According to r2SCAN, from the elastic constants, zinc blende AlN has a longitudinal elastic wave velocity of the polycrystalline aggregate of 10.89 km/s, a vt (polycrystal) of 6.37 km/s and a Debye characteristic temperature from elastic data of 943 K. When AlN (P63mc) is measured, the longitudinal speed of sound is 11 km/s. When AlN (wurtzite, P63mc) is measured, the transverse speed of sound is 6333 m/s, or 6.333 km/s and the Debye temperature is 950 K (0 K, calorimetric).
According to r2SCAN+rVV10, from the elastic constants, B1 CaTe has a longitudinal elastic wave velocity of the polycrystalline aggregate of 4.24 km/s, a vt (polycrystal) of 2.51 km/s and a Debye characteristic temperature from elastic data of 258 K.
At the r2SCAN, from the elastic constants level, Mg₂Si (Fm3̄m) shows a longitudinal elastic wave velocity of the polycrystalline aggregate of 7.95 km/s, a vt (polycrystal) of 5.06 km/s and a Debye characteristic temperature from elastic data of 598 K. In the lab, it shows a Debye temperature of 398 K.
At the r2SCAN, from the elastic constants level, monoclinic FLuO shows a longitudinal elastic wave velocity of the polycrystalline aggregate of 5.08 km/s, a vt (polycrystal) of 2.67 km/s and a Debye characteristic temperature from elastic data of 373 K.